| Crystal | Space group | System | Functional | Remark | Result |
|---|---|---|---|---|---|
| YGe2InTe5 | P3m1 | - | LAK | doubtful: the gap is so narrow that the bands may be inverted | harmonic mean of the directional hole effective masses 1.179 mₑ |
| ordered Mg0.5Zn0.5S0.5Se0.5 | P3m1 | under biaxial strain of +2% in the (0001) plane | PET-OMat-S (machine-learned potential) | - | total energy per atom referenced to zero strain 5.483 meV atom⁻¹; avg. in-plane stress (+ = tension) 1.815 GPa |
| SnReS4 | P3m1 | - | LDA | - | density of states N(E) averaged over approximately E_F ± 0.2 eV 0.504 states/eV per atom; spin polarization P close to the Fermi level 51.67 %; largest on-site spin moment 0.636 Bohr magnetons |
| ordered ZnSe0.25Te0.75 | R3m | - | PBEsol | - | calculated density 5.655 g/cm³; mean nearest-neighbour (NN) spacing 2.556 Å; lattice parameter a 4.221 Å; unit cell dimension c 41.29 Å; average of the 4 shortest interatomic distances from the Zn site 2.585 Å |
| Mg3Hf2O7 | Cmc2_1 | - | PBEsol | - | cell volume per atom 11.2 Å3/atom |
| La3Si2 | P4/mbm | pressurized to 1 GPa | LDA | - | (V − V_0)/V_0 -1.456 % |
| BiMn2VO7 | Cm | - | LAK | - | CBM effective mass 1.08 mₑ |
| GeSb2Te4 | - | sheet | HSE06 | - | electron affinity 3.99 eV |
| Ge2Si | I-4m2 | under biaxial strain of +1% in the (110) plane | r2SCAN | - | harmonic mean of the directional hole effective masses 0.118 mₑ; total energy per atom referenced to zero strain 1.856 meV atom⁻¹; avg. in-plane stress (+ = tension) 1.504 GPa |
| Al2NP | R3m | +1.12% shear strain between [0001] and [1-100] | PBE+D3(BJ) | - | total energy per atom referenced to zero strain 0.295 meV atom⁻¹; shear stress σ_s 0.563 GPa |
| SrBe3O4 | P-62c | - | HSE06 | - | calculated energy gap 5.63 eV |
| RuAl2 | I4/mmm | - | PBEsol | without LO-TO splitting | highest Γ-point phonon frequency 450 cm⁻¹ |
| Hf3V2N5 | R-3m | +1% biaxial strain in the (0001) plane | MS2 | - | density of states N(E) averaged over approximately E_F ± 0.2 eV 0.495 states/eV per atom |
| ordered MoSe1.5Te0.5 | P3m1 | under biaxial strain of -1.6% in the (0001) plane | PBE+D3(BJ) | without LO-TO splitting | highest Γ-point phonon frequency 347 cm⁻¹ |
| ordered Ge1.5Si1.5N4 | P-6 | under biaxial strain of -1.5% in the (0001) plane | PET-OMAD-S (machine-learned potential) | - | cell volume per atom 11.1 Å3/atom |
| ordered Sn0.5Si0.5O2 | C222_1 | under biaxial strain of +2% in the (001) plane, other dimensions fixed | PBEsol | - | mean nearest-neighbour (NN) spacing 1.692 Å; shortest bond length from O to its first coordination sphere 1.643 Å; maximum distance from O to its first-shell neighbors 1.645 Å |